DFT results

hexagonal scandium monoselenide in P63/mmc, constrained to the ScTe lattice by PET-OMAD-S (machine-learned potential) → Hill shear modulus 22.57 GPa, Young's modulus (Voigt–Reuss–Hill average) 54.00 GPa, c11 56.37 GPa, c12 3.54 GPa, c13 24.52 GPa, c33 53.70 GPa